Au<sub>2</sub>N<sub>4</sub>TeSe (P-1, triclinic), P-1-ordered, unlike-pair fraction 67% by rev-vdW-DF2 (remark: doubtful: the cell isn't fully relaxed) => formation energy 0.0 eV/atom
In4BAs4Sb (R3m) by DFT-PBEsol => formation energy 0.1 eV/atom